Simulation summary

[HSE] w-aluminium nitride, Ge_Al-Si_Al, charge +1, spin 1/2, about Cs symmetry, nucleus: Al with 4 N at 1.88 to 1.90 Å, 3.16 Å from the atom with the most spin, mean of 2 alike (remark: this charge is never the stable one; the isotropic part lacks core polarization): ²⁷Al isotropic hyperfine coupling constant = 12.4 MHz, axial part b of the aluminum-27 hyperfine interaction (A∥ = A_iso + 2b) = 0.75 MHz